DFT results

According to HSE06, intermetallic NbIr2 (space group Fd-3m) has an electronic DOS in a window of about ±0.2 eV centered on the Fermi energy of 1.115 states/eV per atom.

According to RS-DDH, C6H10S6 (space group C2) (at 6 GPa) has a calculated E_gap of 2.75 eV.

At the PBEsol level, CaV2S4 (calcium vanadium sulfide) (space group Pnma) shows a calculated E_gap of 0.00 eV.

According to SevenNet-l3i5 (machine-learned potential), NiPtSi2 (nickel platinum silicide) (space group Pmc2_1) has a compression modulus of 166 GPa.